Calculated properties

Zn3BN3 [P-6] / r2SCAN / heat of formation -0.35 eV per atom
triclinic GeSb2Se7 [P-1, No. 2] / r2SCAN+rVV10 / heat of formation -0.17 eV per atom